optPBE-vdW predicts that AgIn₂PSe₂ (I4̄m2, No. 119) (under biaxial strain of -1% in the (001) plane) has a lowest Γ-point phonon frequency excluding acoustic modes (imaginary reported as negative) of 25.54 cm⁻¹.
HSE06 hybrid DFT predicts that Pb₂Cd₂S₃Se (R3̄m, No. 166) (sheared by +1.2% between the [11̄00] and [0001] axes) has a lowest Γ-point phonon frequency excluding acoustic modes (imaginary reported as negative) of 43.52 cm⁻¹.
MACE-MPA-0 (machine-learned potential) gives Ta₂AlCo₅ (C222, No. 21) (+2.4% [100] uniaxial strain, lateral dimensions fixed) a lowest Γ-point phonon frequency excluding acoustic modes (imaginary reported as negative) of 68.60 cm⁻¹.
Experiment gives unstrained CdSe (hexagonal, P63mc) a thermal conductivity of 6.9 W/(m K) (single crystal, along c). Experiment gives unstrained CdSe (hexagonal, point group 6mm, P63mc) a thermal conductivity of 6.2 W/(m K) (single crystal, in the basal plane, 293 K). Experiment gives unstrained CdSe (wurtzite, P63mc) a thermal conductivity of 6.2 W/(m K) (single crystal). r2SCAN meta-GGA predicts that wurtzite cadmium(II) selenide (under biaxial strain of -1% in the (101̄0) plane) has a lowest Γ-point phonon frequency excluding acoustic modes (imaginary reported as negative) of 32.56 cm⁻¹, an isotropic average of the lattice thermal conductivity tensor at 300 K of 7.312 W m⁻¹ K⁻¹, a lattice thermal conductivity perpendicular to the c axis at 300 K of 7.209 W m⁻¹ K⁻¹, a c-axis lattice thermal conductivity at 300 K of 7.519 W m⁻¹ K⁻¹ and a directionally averaged lattice thermal conductivity at 300 K without isotope scattering of 7.490 W m⁻¹ K⁻¹.
r2SCAN meta-GGA predicts that CaCu₂SiS₄ (I4̄2m, No. 121) has a lowest Γ-point phonon frequency excluding acoustic modes (imaginary reported as negative) of 67.26 cm⁻¹, a mean high-frequency relative permittivity of 6.140, a long-wavelength index of refraction (isotropic average) of 2.478 and an optical birefringence (extraordinary minus ordinary) of -0.093.
DFT (PBEsol) predicts that cesium trichlorostannate (I4/mcm, No. 140) (cell parameters taken from CsSnBr₃) has a lowest Γ-point phonon frequency excluding acoustic modes (imaginary reported as negative) of -122.6 cm⁻¹.
rVV10 predicts that HfVI₆ (P3̄1m, No. 162) (remark: not the ground state) has a lowest Γ-point phonon frequency excluding acoustic modes (imaginary reported as negative) of 42.35 cm⁻¹.
r2SCAN meta-GGA predicts that Ta₄Nb₃ (I4/mmm, No. 139) has a lowest Γ-point phonon frequency excluding acoustic modes (imaginary reported as negative) of 43.91 cm⁻¹.